crystal  space group  case  method  computed minimum direct band gap [eV]
PtS8Sn3  P2/m  isolated sheet, number of layers: 1  r2SCAN+D3(BJ)  1.990